Computed values

At the MACE-MPA-0 (machine-learned potential) level, orthorhombic ZnCdHfO4 (Amm2) (remark: doubtful: the cell and its end members may not have kept one structure) shows an energy of mixing ΔE_mix (reference states: Zn2HfO4 and Cd2HfO4, both in space group Cmmm) of 35.59 meV atom⁻¹.